We ran GGA-PBEsol on ordered Ta2.5Nb0.5N5 in Amm2, orthorhombic and found that its harmonic mean of the directional hole effective masses is 0.527 m₀, its Voigt–Reuss–Hill shear modulus is 100.2 GPa, its Young's modulus E in the Hill approximation is 265.6 GPa, its highest zone-center phonon frequency of the computed cell is 875.4 cm⁻¹, its mixing energy relative to Ta3N5 and Nb3N5 in the Cmcm structure is 1.476 meV atom⁻¹ and its Poisson's ratio (Voigt–Reuss–Hill average) is 0.325.
When NaICl in P1, triclinic is calculated with GGA-PBEsol, the harmonic mean of the directional hole effective masses is 0.931 m₀, the Voigt–Reuss–Hill shear modulus is 4.63 GPa, the Young's modulus E in the Hill approximation is 12.45 GPa, the Poisson's ratio (Voigt–Reuss–Hill average) is 0.343 and the polycrystalline longitudinal sound velocity is 2.450 km/s.
We ran GGA-PBEsol on LiSrAs in P6_3/mmc, hexagonal and found that its harmonic mean of the directional hole effective masses is 0.201 m₀, its Voigt–Reuss–Hill shear modulus is 35.78 GPa, its Young's modulus E in the Hill approximation is 83.97 GPa, its C11 is 99.81 GPa and its C12 is 17.99 GPa.
We ran r²SCAN on AgSr2LiSb2 in P-6m2, hexagonal and found that its harmonic mean of the directional hole effective masses is 0.124 m₀.
When CuLi4AsBrCl in Imm2, orthorhombic is calculated with r²SCAN, the harmonic mean of the directional hole effective masses is 0.925 m₀.
When TlClBr2 in P1, triclinic is calculated with r2SCAN+D3(BJ) (remark: doubtful), the harmonic mean of the directional hole effective masses is 1.869 m₀.
We ran GGA-PBEsol on CaSrSF2 in P4/mmm, tetragonal (2:2 superlattice) and found that its harmonic mean of the directional hole effective masses is 0.916 m₀.
When Cd2Fr2BrCl5 in Amm2, orthorhombic is calculated with r2SCAN+rVV10, the harmonic mean of the directional hole effective masses is 1.164 m₀.
When InScGaN3 in Imm2, orthorhombic is calculated with LDA, the harmonic mean of the directional hole effective masses is 0.466 m₀.
We ran PBEsol+D3 on CsRb2Br3F6 in C2/m and found that its harmonic mean of the directional hole effective masses is 2.901 m₀, its highest zone-center phonon frequency of the computed cell is 460.8 cm⁻¹ and its mixing energy relative to RbBrF2 and CsBrF2 in the R-3m structure is 0.384 meV atom⁻¹.
When Li3Cl2At in Imm2, orthorhombic is calculated with AM05 (remark: doubtful), the harmonic mean of the directional hole effective masses is 0.813 m₀.
When ScIn2Ga2N5 in R3m is calculated with GGA-PBEsol, the harmonic mean of the directional hole effective masses is 0.372 m₀, the Voigt–Reuss–Hill shear modulus is 58.31 GPa, the Young's modulus E in the Hill approximation is 155.1 GPa, the C11 is 248.7 GPa and the C12 is 104.5 GPa.
We ran GGA-PBEsol on VZnAgSO3 in P1, triclinic (remark: doubtful) and found that its harmonic mean of the directional hole effective masses is 1.436 m₀ and its highest zone-center phonon frequency of the computed cell is 853.8 cm⁻¹.
We ran mBJ on Ba2KPO in P4/mmm, tetragonal and found that its harmonic mean of the directional hole effective masses is 0.443 m₀.
We ran LDA on Pb3SnSe3Te in R3m, rhombohedral and found that its harmonic mean of the directional hole effective masses is 0.421 m₀.
We ran LDA on TaSe2H in R3m, rhombohedral and found that its harmonic mean of the directional hole effective masses is 1.286 m₀, its Voigt–Reuss–Hill shear modulus is 37.60 GPa, its Young's modulus E in the Hill approximation is 92.17 GPa, its C11 is 223.2 GPa and its C12 is 61.27 GPa.
When MnSrCs2Br6 in P-3m1, trigonal is calculated with GGA-PBEsol (remark: doubtful), the harmonic mean of the directional hole effective masses is 2.496 m₀.
When AlTlHgSeTe3 in P1, triclinic is calculated with r2SCAN+D3(BJ)-ATM, the harmonic mean of the directional hole effective masses is 0.244 m₀.
We ran r²SCAN on Ga3CuP2Te2 in P-4m2, tetragonal and found that its harmonic mean of the directional hole effective masses is 0.219 m₀.
We ran GGA-PBEsol on Ba2CN2BrCl in Cm, monoclinic (remark: doubtful) and found that its harmonic mean of the directional hole effective masses is 5.898 m₀.
We ran GGA-PBEsol on LiSc2NbO6 in R3 (remark: doubtful) and found that its harmonic mean of the directional hole effective masses is 3.530 m₀.
When KYIn2I2Cl4 in P1 is calculated with r²SCAN, the harmonic mean of the directional hole effective masses is 1.043 m₀ and the highest zone-center phonon frequency of the computed cell is 253.4 cm⁻¹.
When Li2RbCsS2 in P4mm, tetragonal is calculated with GGA-PBEsol, the harmonic mean of the directional hole effective masses is 1.072 m₀, the Voigt–Reuss–Hill shear modulus is 14.90 GPa, the Young's modulus E in the Hill approximation is 36.79 GPa, the C11 is 49.81 GPa and the C12 is 11.38 GPa.
When Zn2OSe in I-42d, tetragonal is calculated with v2-sregTM, the harmonic mean of the directional hole effective masses is 0.358 m₀.
We ran HISS on Zn2Rb2OSe2 in C2/m, monoclinic and found that its harmonic mean of the directional hole effective masses is 0.638 m₀, its Voigt–Reuss–Hill shear modulus is 19.32 GPa, its Young's modulus E in the Hill approximation is 48.11 GPa, its highest zone-center phonon frequency of the computed cell is 678.3 cm⁻¹, its Poisson's ratio (Voigt–Reuss–Hill average) is 0.245 and its polycrystalline longitudinal sound velocity is 3.489 km/s.
When Ba4H4IBr3 in I4mm, tetragonal is calculated with r²SCAN, the harmonic mean of the directional hole effective masses is 0.901 m₀.
When Ag3Na3As2 in R-3m, rhombohedral is calculated with GGA-PBEsol (remark: doubtful: the gap is so narrow that the bands may be inverted), the harmonic mean of the directional hole effective masses is 0.232 m₀.
We ran rev-vdW-DF2 on CuMgRbSe2 in Cmme, orthorhombic (remark: doubtful) and found that its harmonic mean of the directional hole effective masses is 1.216 m₀.
We ran GGA-PBEsol on TiSiC2 in P3m1, trigonal and found that its harmonic mean of the directional hole effective masses is 0.323 m₀, its Voigt–Reuss–Hill shear modulus is 77.65 GPa, its Young's modulus E in the Hill approximation is 203.6 GPa, its C11 is 347.6 GPa and its C12 is 133.9 GPa.
We ran HSE06 on Rb2TeBr4 in I4/mmm (remark: doubtful) and found that its harmonic mean of the directional hole effective masses is 5.322 m₀.
We ran r²SCAN on InPS2Se2 in P1, triclinic (remark: doubtful) and found that its harmonic mean of the directional hole effective masses is 0.804 m₀.
When Al2Mg2Se3Te2 in P-3m1, trigonal is calculated with rVV10 (remark: doubtful: two programs disagree under rVV10), the harmonic mean of the directional hole effective masses is 1.300 m₀.